DFT results

crystal; symmetry; system; functional; electronic density of states near the Fermi level (within about 0.4 eV) [states/eV per atom]
Cu2 Nb1 Si4 Zr1; P4mm, tetragonal; neutral copper monovacancy (V(Cu)), 32-atom supercell; DFT-r2SCAN; 0.240
Mo1 Nb1 Se3 Te1; Pmn21, orthorhombic; -; vdW-DF-cx; 0.661